cubic ScS(100) deposited on cubic Ir(100) was studied in r2SCAN+rVV10, where its work of separation equals 3.40 J/m², its shortest distance across equals 2.34 Å and its contact potential equals -3.00 eV.

fcc Ni(111) deposited on cubic GaN(111)A was studied in r2SCAN+rVV10, where its shortest distance across equals 1.75 Å and its interface dipole equals -0.816 eV.

cubic TmMg(100) deposited on face-centered cubic Au(111), fit 2 was studied in r2SCAN+rVV10, where its work of separation equals 3.83 J/m², its shortest distance across equals 2.74 Å and its contact potential equals -2.09 eV.

Ge2LaMg6 (C2/m, #12) was studied in DFT (r2SCAN), where its volume equals 22.6 Å³/atom.